- Ruddlesden-Popper Sr2ZrO4 (I4/mmm), at 4 GPa: MS2 (remark: doubtful) conduction-band effective mass 0.51 m_0
- Al8As7Sb (Pm), -1.2% uniaxial strain along [010]: TPSS (remark: doubtful) conduction-band effective mass 0.31 m_0
- ordered W0.5Mo0.5O3 (No. 85): PBE (remark: doubtful) conduction-band effective mass 0.24 m_0
- Ga3PAs2 (Pmm2), +3% biaxial strain in the (100) plane: GLLB-SC conduction-band effective mass 0.05 m_0
- Ba2O6PbW (No. 87), using the Ba2CaWO6 cell parameters: RPBE conduction-band effective mass 0.62 m_0
- CdZnNb2S7 (C2), +1.5% biaxial strain in the (001) plane, other dimensions held: optB88-vdW (remark: doubtful) conduction-band effective mass 1.29 m_0
- SrAl2TiO6 (P4/mmm): PBE+U conduction-band effective mass 0.97 m_0
- ordered MoSe0.75Te1.25 (No. 6), -3% equibiaxial strain in (001): PBE+D2 (remark: doubtful) conduction-band effective mass 0.44 m_0